Ba2AgCu (Pmc21), strontium-on-barium substitution (next to 4 Ag and 3 Cu), 1 in 16 by HSE06 (remark: doubtful: it includes the strain energy of another functional's geometry) => substitutional energy -0.04 eV
NbW3Se8 (Pmm2), iodine-on-selenium substitution (site 2 of 4), 1 in 16 by HSE06+D3(BJ) (remark: doubtful: it includes the strain energy of another functional's geometry) => substitutional energy 0.91 eV
Zr3O (P6322), chromium-on-zirconium substitution, 1 in 18 by r2SCAN => substitutional energy 1.65 eV
wurtz-stannite Ag2CdSiS4, antimony-on-cadmium substitution, 1 in 4 by PET-OMat-S (machine-learned potential) => substitutional energy 1.94 eV
Sc2Hf2Ir3 (R-3m), silver-on-iridium substitution (11-fold site), 1 in 21 by PBEsol => substitutional energy 2.37 eV
B2 CoAl (Pm-3m), Cd substituting for Al, 1 in 16 by HSE06 => substitutional energy 2.80 eV
Sc4C3 (I-43d), arsenic-on-carbon substitution, 1 in 12 by r2SCAN => substitutional energy 0.06 eV
ζ′-Au5Sn, molybdenum-on-tin substitution, 1 in 4 by PBEsol => substitutional energy 1.82 eV
T′-phase lanthanum copper oxide, magnesium-on-copper substitution, 1 in 5 by r2SCAN => substitutional energy -3.42 eV
Cu3Au-type Pt3Sn, nickel-on-tin substitution, 1 in 8 by MACE-MPA-0 (machine-learned potential) => substitutional energy 1.70 eV
SnSe2 (tin(IV) selenide), chlorine-on-selenium substitution in a sheet, 1 in 24 by PET-MAD-S 1.6 (machine-learned potential) => substitutional energy -1.19 eV
Cu2ZnGeTe4 (I-42m), Ag substituting for Cu, 1 in 8 by r2SCAN => substitutional energy 0.23 eV